Calculated properties

Crystal & Case & Method & Remark & Result \\
\hline
the reaction Hf(NH2)Br* + H* → Hf(NH2)* + HBr* on Hf/N-terminated HfN(100) & - & harmonic transition-state theory on r²SCAN+rVV10//rev-vdW-DF2 & the same calculation in rev-vdW-DF2 missed its lab check on barriers; freeing the products takes more than this barrier; the path's real top is probably higher; probably too high; only an estimate, as no saddle converged; a reactant or product has no intact minimum & log10 of the forward rate constant in s⁻¹ (200 °C, per site at unit coverages) -25.6; log10 of the forward rate constant in s⁻¹ (300 °C, per site at unit coverages) -18.6; log10 of the forward rate constant in s⁻¹ (400 °C, per site at unit coverages) -13.6 \\
the reaction Ti(CH3)2Cp2* → Ti(CH3)Cp2* + CH3* on Si-terminated C54-TiSi2(111) precovered with 5.5 I per nm² & 1.82 nm² cell & harmonic transition-state theory on r²SCAN+rVV10//rev-vdW-DF2 & the same calculation in rev-vdW-DF2 missed its lab check on clean surfaces' barriers; the surface itself rearranges; no saddle, and the path may rise further; may be too fast, as any rise to the separated fragments isn't counted & log10 of the forward rate constant in s⁻¹ (200 °C) 11.1; log10 of the forward rate constant in s⁻¹ (300 °C) 11.2; log10 of the forward rate constant in s⁻¹ (400 °C) 11.2 \\
reaction TiCpCl3* → TiCl3* + (Cp)* on Al-terminated γ-TiAl(110) precovered with 3.7 CH3CH(CH2)CH3 per nm² & surface cell area 1.37 nm² & harmonic transition-state theory on RPBE//rev-vdW-DF2 & the surface itself rearranges; the layer rearranges into a higher form than its reference, and a lower one may exist; may include a further rebuilding of the surface; no saddle, and the path may rise further; may be too fast, as any rise to the separated fragments isn't counted; the reactant is unbound in this method, so this means little & log10 of the forward rate constant in s⁻¹ (200 °C) -26.0; log10 of the forward rate constant in s⁻¹ (300 °C) -19.4; log10 of the forward rate constant in s⁻¹ (400 °C) -14.7 \\
H loss from BH$_{2}$N(C(CH$_{3}$)(NCH$_{3}$))(CH$_{3}$)* to give BHN(C(CH$_{3}$)(NCH$_{3}$))(CH$_{3}$)* + H* on the Ru(10-11) facet & - & harmonic transition-state theory on RPBE//rev-vdW-DF2 & a lower, chelated state may have been missed & log10 of the forward rate constant in s⁻¹ (200 °C) 12.1; log10 of the forward rate constant in s⁻¹ (300 °C) 12.3; log10 of the forward rate constant in s⁻¹ (400 °C) 12.5 \\
reaction H2* → 2 H* on Al/Rh-terminated RhAl(110) precovered with 15.8 Al per nm² & surface cell area 1.01 nm² & harmonic transition-state theory on RPBE//rev-vdW-DF2 & the surface itself rearranges & log10 of the forward rate constant in s⁻¹ (200 °C) 0.1; log10 of the forward rate constant in s⁻¹ (300 °C) 1.7; log10 of the forward rate constant in s⁻¹ (400 °C) 2.8; log10 of the backward rate constant in s⁻¹ (300 °C, per site at unit coverages) 3.1; log10 of the reaction probability per collision from the gas (300 °C) -10.3 \\
elementary step CHCHCHC* + * → CCHCHC* + H* on Pt(111) & - & harmonic transition-state theory on rev-vdW-DF2 & this method missed its lab check on barriers & log10 of the forward rate constant in s⁻¹ (200 °C) 9.1; log10 of the forward rate constant in s⁻¹ (300 °C) 9.7; log10 of the forward rate constant in s⁻¹ (400 °C) 10.2; log10 of the backward rate constant in s⁻¹ (300 °C, per site at unit coverages) 7.2 \\
reaction Ir(MeCp)(chd)* → Ir(cyclo[C(CH2)CHCHCHCH])(chd)* + H* on Ir(211) precovered with 5.5 H per nm² & 1.82 nm² cell, chd: 1,3-cyclohexadiene & harmonic transition-state theory on RPBE//rev-vdW-DF2 & an adsorbate's ring lies on the surface, and has nearly left its metal; may be too fast, as any rise to the separated fragments isn't counted & log10 of the forward rate constant in s⁻¹ (200 °C) 6.6; log10 of the forward rate constant in s⁻¹ (300 °C) 7.7; log10 of the forward rate constant in s⁻¹ (400 °C) 8.6 \\
surface reaction MoI$_{4}$_ads → MoI$_{3}$_ads + I_ads on Mo(110) with 10.7 × 10¹⁴ cm⁻² of preadsorbed NH & surface cell area 1.12 nm² & harmonic transition-state theory on optB88-vdW//rev-vdW-DF2 & the same calculation in rev-vdW-DF2 missed its lab check on clean surfaces' barriers; the layer rearranges into a higher form than its reference, and a lower one may exist; the barrier may be far too high, as the path may not begin at the reactant's lowest pose; may be too fast, as any rise to the separated fragments isn't counted & log10 of the forward rate constant in s⁻¹ (200 °C) 9.0; log10 of the forward rate constant in s⁻¹ (300 °C) 9.7; log10 of the forward rate constant in s⁻¹ (400 °C) 10.2 \\